First-principles data

r²SCAN predicts that SrGaSiH (space group P3m1) (biaxially strained by +2.4% in the (10$\bar{1}$0) plane) has an energy difference ΔE with respect to the unstrained lattice of 7.638 meV per atom and a mean in-plane stress (negative in compression) of 2.631 GPa.

vdW-DF2 predicts that elemental phosphorus (space group R$\bar{3}$m) (uniaxially strained by -1.2% along [0001]) has an energy difference ΔE with respect to the unstrained lattice of 0.293 meV per atom and a σ (uniaxial, tension positive) of -0.233 GPa.

r²SCAN+D4 predicts that Zn8AlGa (space group C2/m) (-1% biaxial strain in the (001) plane) (remark: doubtful) has an energy difference ΔE with respect to the unstrained lattice of 1.426 meV per atom.

PET-MAD-S 1.6 (machine-learned potential) gives NbWGe$_{2}$Si$_{2}$ (space group C2/m) (biaxially strained by -1.6% in the (001) plane) an energy difference ΔE with respect to the unstrained lattice of 9.302 meV per atom and a mean in-plane stress (negative in compression) of -6.458 GPa.

MACE-MPA-0 (machine-learned potential) predicts that Cr$_{2}$MoVN$_{4}$ (space group P$\bar{6}$m2) (biaxially strained by -2.25% in the (0001) plane) has an energy difference ΔE with respect to the unstrained lattice of 15.27 meV per atom and a mean in-plane stress (negative in compression) of -12.67 GPa.

r²SCAN+rVV10 predicts that SiBi4Se7 (space group P-3m1) (-1.5% biaxial strain in the (0001) plane) has an energy difference ΔE with respect to the unstrained lattice of 3.721 meV per atom and a mean in-plane stress (negative in compression) of -1.455 GPa.

PET-MAD-S 1.6 (machine-learned potential) gives V2Sn (space group I4/mmm) (+4.5% biaxial strain in the (001) plane, other dimensions held) an energy difference ΔE with respect to the unstrained lattice of 59.77 meV per atom and a mean in-plane stress (negative in compression) of 12.33 GPa.

PET-OMAD-S (machine-learned potential) predicts that sodium metathioantimonite (space group C2/m) (biaxially strained by +1.5% in the (001) plane) has an energy difference ΔE with respect to the unstrained lattice of 2.720 meV per atom and a mean in-plane stress (negative in compression) of 1.290 GPa.

DFT-LDA gives Rb$_{2}$K$_{2}$ZnP$_{2}$ (space group R$\bar{3}$m) (+3.6% [1$\bar{1}$00] uniaxial strain, lateral dimensions fixed) an energy difference ΔE with respect to the unstrained lattice of 4.876 meV per atom and a σ (uniaxial, tension positive) of 1.224 GPa.

CHGNet 0.3.0 (machine-learned potential) gives BaRhSi (space group P2$_{1}$3) (biaxially strained by -3% in the (110) plane) an energy difference ΔE with respect to the unstrained lattice of 8.027 meV per atom and a mean in-plane stress (negative in compression) of -1.755 GPa.

MACE-MPA-0 (machine-learned potential) predicts that silicon diphosphate (space group P6$_{3}$/m) (biaxially strained by +2% in the (0001) plane) has an energy difference ΔE with respect to the unstrained lattice of 4.616 meV per atom and a mean in-plane stress (negative in compression) of 3.101 GPa.

r²SCAN gives CaZrSiGeO$_{7}$ (space group P1) (biaxially strained by -2.4% in the (001) plane) an energy difference ΔE with respect to the unstrained lattice of 11.00 meV per atom and a mean in-plane stress (negative in compression) of -5.439 GPa.

PET-OMat-S (machine-learned potential) gives AgZn5 (space group Cmmm) (-2.4% biaxial strain in the (001) plane) an energy difference ΔE with respect to the unstrained lattice of 2.649 meV per atom and a mean in-plane stress (negative in compression) of -1.397 GPa.

r²SCAN gives η-AuSn$_{4}$ (space group Ccce) (uniaxially strained by +2% along [010]) (remark: doubtful) an energy difference ΔE with respect to the unstrained lattice of 1.838 meV per atom.

rVV10 gives C$_{4}$H$_{4}$GaI$_{3}$N$_{2}$ (space group P$\bar{1}$) (biaxially strained by -3.6% in the (010) plane) an energy difference ΔE with respect to the unstrained lattice of 5.200 meV per atom and a mean in-plane stress (negative in compression) of -1.308 GPa.

MACE-MPA-0 (machine-learned potential) predicts that infinite-layer LaNiO$_{2}$ (uniaxially strained by +2.4% along [001]) has an energy difference ΔE with respect to the unstrained lattice of 2.716 meV per atom and a σ (uniaxial, tension positive) of 2.297 GPa.

PET-OMat-S (machine-learned potential) gives SrCu2Se4 (space group I41/a) (+2.4% biaxial strain in the (001) plane) an energy difference ΔE with respect to the unstrained lattice of 7.667 meV per atom and a mean in-plane stress (negative in compression) of 1.981 GPa.

MACE-MPA-0 (machine-learned potential) gives ordered GaSb$_{0.25}$As$_{0.75}$ (space group Cm) (uniaxially strained by +3% along [001]) an energy difference ΔE with respect to the unstrained lattice of 5.403 meV per atom and a σ (uniaxial, tension positive) of 2.284 GPa.

SevenNet-l3i5 (machine-learned potential) predicts that D019 Ti3In (space group P63/mmc) (-1% uniaxial strain along [1-100]) has an energy difference ΔE with respect to the unstrained lattice of 0.232 meV per atom and a σ (uniaxial, tension positive) of -0.424 GPa.

EAM (force field) gives theta-Al2Cu (space group I4/mcm) (-2.4% biaxial strain in the (100) plane) an energy difference ΔE with respect to the unstrained lattice of 12.80 meV per atom and a mean in-plane stress (negative in compression) of -5.804 GPa.

r²SCAN predicts that A15 V$_{3}$Co (uniaxially strained by +1% along [110]) has an energy difference ΔE with respect to the unstrained lattice of 1.065 meV per atom and a σ (uniaxial, tension positive) of 2.764 GPa.

PET-OMat-S (machine-learned potential) gives Ti$_{2}$Ga (space group Cmcm) (sheared by +1.5% between the [001] and [100] axes) an energy difference ΔE with respect to the unstrained lattice of 0.730 meV per atom and a σ$_{shear}$ of 0.967 GPa.

PET-OMat-S (machine-learned potential) predicts that CoNiAgSb$_{4}$ (space group C2/m) (biaxially strained by -1% in the (010) plane) has an energy difference ΔE with respect to the unstrained lattice of 1.392 meV per atom and a mean in-plane stress (negative in compression) of -1.070 GPa.

AM05 predicts that InAl3BAs5 (space group R3m) (+2.25% shear strain between [11-20] and [1-100]) (remark: doubtful: the k-mesh, or the interpolation on it, may be too coarse) has an energy difference ΔE with respect to the unstrained lattice of 1.064 meV per atom and a σ$_{shear}$ of 0.765 GPa.